At the DFT (r2SCAN) level, orthorhombic Ti$_2$ZrSc$_2$N$_6$ (Cmcm) shows a formation energy of -1.86 eV/atom.
At the DFT (r2SCAN) level, hexagonal GaCaGe (P6$_3$/mmc) shows a formation energy of -0.62 eV/atom.
According to r²SCAN+rVV10, triclinic VIrSb$_4$C$_6$O$_6$F$_{26}$ (P1) has a formation energy of -1.97 eV/atom.
According to DFT (r2SCAN), orthorhombic TiSc$_2$N (Immm) has a formation energy of -1.04 eV/atom.
According to r²SCANh, NaAg7Ga8O16 (P1) has a formation energy of -1.45 eV/atom.
According to DFT (r2SCAN), rhombohedral Hf$_4$ThC$_5$ (R-3m) has a formation energy of -0.84 eV/atom.
According to DFT (r2SCAN), orthorhombic Pb$_3$Ti$_{13}$ (Pmm2) has a formation energy of -0.08 eV/atom.
At the r²SCAN+U+rVV10 level, monoclinic MoCoSeO$_6$ (P2$_1$) shows a formation energy of -1.41 eV/atom.
According to DFT (r2SCAN), rhombohedral Ta$_3$C$_2$ (R-3m) (spin-restricted) has a formation energy of -0.71 eV/atom.
According to r²SCANh, Bi7AlSi8O28 (C2) has a formation energy of -2.33 eV/atom.
At the DFT (r2SCAN) level, Rb3(CO3)2 (Pnnm) shows a formation energy of -1.70 eV/atom.
According to DFT (r2SCAN), hexagonal Os$_2$B$_3$ (P6$_3$/mmc) has a formation energy of -0.27 eV/atom.
According to hybrid DFT (HSE06), Mg2TeO5 (C2/c) has a formation energy of -1.96 eV/atom.
At the r²SCAN+rVV10 level, triclinic SnCsS$_3$ (P-1) shows a formation energy of -0.88 eV/atom.
At the DFT (r2SCAN) level, rock-salt scandium(II) oxide shows a formation energy of -3.12 eV/atom.
At the DFT (r2SCAN) level, hexagonal ZnAu (P6$_3$/mmc) shows a formation energy of -0.17 eV/atom. When ZnAu (Pm-3m) is measured, the formation enthalpy is -46.1 kJ/mol (298 K).
At the DFT (r2SCAN) level, tetragonal Pt$_9$Mn$_2$Ta (P4/mmm) shows a formation energy of -0.62 eV/atom.
According to DFT (r2SCAN), Sc3SiN (P4/mbm) has a formation energy of -1.25 eV/atom.
According to r²SCAN+rVV10, LaPrCr2O6 (Pmc2_1) has a formation energy of -3.24 eV/atom.
According to DFT (PBEsol), tetragonal BiY$_2$O$_2$ (I4/mmm) has a formation energy of -2.78 eV/atom.
At the r²SCAN+U level, monoclinic Mn$_{15}$PbO$_4$F$_{24}$ (Cm) shows a formation energy of -2.73 eV/atom.
At the r²SCAN+rVV10 level, monoclinic BiAg$_3$Te$_4$ (P2/m) shows a formation energy of -0.06 eV/atom.
At the r²SCAN+rVV10 level, chalcopyrite copper gallium selenide shows a formation energy of -0.56 eV/atom. Measurements on CuGaSe2 (I-42d) find a formation enthalpy of -316.6 kJ/mol, or -0.8203 eV/atom.
At the r²SCAN+rVV10 level, tetragonal TiYSi (P4/nmm) (spin-restricted) shows a formation energy of -0.72 eV/atom.